[r²SCAN+U] KLaVO4 (P4/nmm): largest atomic moment = 0.70 μB, magnetisation = 0.00 T, lead of parallel spins over the best other order = -56 meV per magnetic atom
[r2SCAN] Zr4AsTe3 (P-6m2): magnetic moment = 0.07 μB per atom
[PBE] behoite (Be(OH)2): density = 1.91 g/cm³, energy above competing phases = 8 meV/atom, cohesive energy = 4.62 eV/atom; vs experiment: density 1.9 g/cm³ (298 K), cohesive energy 517.98 kcal/mol (single crystal, atomization enthalpy at 298.15 K)
[r²SCAN+U] K2NaNi3O6 (P2/m): magnetic moment = 0.00 μB per atom
[r²SCAN+rVV10] orthorhombic NaBa4TlBi4 (I222, No. 23): volume = 40.4 Å³ per atom
[r²SCAN+U] triclinic BeNi2F9 (P1, No. 1): volume = 10.6 Å³ per atom
[HSE06] monoclinic TlTaOI4 (C2, No. 5): calculated least direct gap = 1.63 eV
[r2SCAN] TiMo3Mn2B4 (Amm2): density = 7.62 g/cm³, energy above competing phases = 23 meV/atom, cohesive energy = 5.85 eV/atom, states at Fermi level = 0.40 per eV per atom